First-principles data

- NaSr3TaO6 (R-3c), neutral Sr vacancy, 44-atom cell, from the pure elements: vdW-DF2 (remark: doubtful: it includes the strain energy of another functional's geometry) E_form 8.72 eV
- tetragonal Y2Cu8Al3Ga (P-4m2): DFT-LDA (remark: doubtful: it includes the strain energy of another functional's geometry) formation energy -0.35 eV/atom